{"compound": "(001)-oriented OI-HfO2 surface", "system": "15.1-Å-thick slab", "observed": "HfO2 (phase not stated): electron affinity = 2.7 eV", "method": "GGA-PBEsol", "CBM depth below vacuum [eV]": 3.9}
{"compound": "(11-20)-oriented AlSrGeH surface", "space_group": "P3m1, #156", "system": "4.2-Å-thick slab", "method": "GGA-PBE", "CBM depth below vacuum [eV]": 3.2}
{"compound": "(100)-oriented Ga3PAsSb surface", "space_group": "Imm2, #44", "system": "10.1-Å-thick slab", "method": "GGA-PBE", "CBM depth below vacuum [eV]": 4.1}
{"compound": "WS2", "system": "neutral S-on-W antisite in a sheet, 36-atom cell", "method": "HSE", "CBM depth below vacuum [eV]": 4.7}